Calculated properties

Crystal  Space group  Case  Method  Remark  Result
Y₂ScInN₄  No. 12  neutral Y vacancy (site 1 of 2), 32-atom supercell, elemental reference states  DFT (LDA)  doubtful: it includes the strain energy of another functional's geometry  energy of formation 9.74 eV
CsB₂TaO₆  No. 31  Hf incorporated on the Ta sublattice, 1 out of 4  r2SCAN+D3(BJ)  -  cell spin magnetic moment 1 μ_B; largest on-site spin moment 0.757 μ_B